Crystal, Case, Functional, Remark, Result
N on Si's site with added H near the interface of Si3N4 on Si(001), 2.1 Å into the Si from interface 1, HSE06, one site in one model; includes a wider rearrangement of the stack; not checked against measurements, "energy released on binding a free H atom, with the defect in charge state +1 both before and after 2.19 eV; energy released on binding a free H atom, with the defect in charge state 0 both before and after 3.52 eV; energy released on binding a free H atom, with the defect in charge state -2 both before and after 2.17 eV; H detachment energy to a free atom (electron chemical potential at the Si valence band top, positive if bound) 2.93 eV; binding energy E_b with respect to a free H atom (E_F at Si mid-gap, E_b > 0 if bound) 3.49 eV; binding energy relative to an isolated H atom with the Fermi level at the Si conduction band minimum (positive = bound) 3.30 eV"
(111) face of bare silver, "ordered monolayer of the phosphonic acid C11H26NO3P (R-PO(OH)2 → RPO3H* + ½ H2, R = 11-aminoundecyl)", BEEF-vdW on rev-vdW-DF2 geometries, "not checked against measurements; a small difference, which magnifies errors", reaction energy per additional molecule as coverage goes from 3.47 to 3.97 nm⁻² (negative if favourable) -1.7 eV; reaction energy per additional molecule as coverage goes from 3.97 to 4.63 nm⁻² (negative if favourable) -0.1 eV